{"compound": "Sr5Tl3 intermetallic", "space_group": "Fmmm, No. 69", "system": "point defect Ga_Tl (10-fold site), 1 out of 12", "method": "r²SCAN", "density of states within about 0.4 eV of the Fermi level [states/eV per atom]": 1.024}